Simulation summary

Within BLYP, MgY2GeO6 (space group R-3) (remark: doubtful) is found to have a hole eff. mass (directional harmonic avg.) of 1.155 m_e.

SrAg2Te2 (space group I4/mmm) was studied in MN15-L, where its hole eff. mass (directional harmonic avg.) equals 0.457 m_e.

Within WC, Ba2ZnH6 (space group P-3m1) is found to have a hole eff. mass (directional harmonic avg.) of 0.504 m_e.

Pb6S2Te3Se (space group Amm2) was studied in TASK, where its hole eff. mass (directional harmonic avg.) equals 0.247 m_e.

Pb2SnCdSe4 (space group Pm) was studied in GGA-PBEsol, where its hole eff. mass (directional harmonic avg.) equals 0.366 m_e.

KHI2 (space group P63/mmc) was studied in rMGGAC, where its hole eff. mass (directional harmonic avg.) equals 1.140 m_e.

Within GGA-PBEsol, SrCaNCl (space group P-3m1) (remark: doubtful) is found to have a hole eff. mass (directional harmonic avg.) of 4.012 m_e.

YIn2AlN4 (space group Cmmm) was studied in GGA-PBEsol (remark: doubtful: two programs disagree under PBEsol), where its hole eff. mass (directional harmonic avg.) equals 0.443 m_e.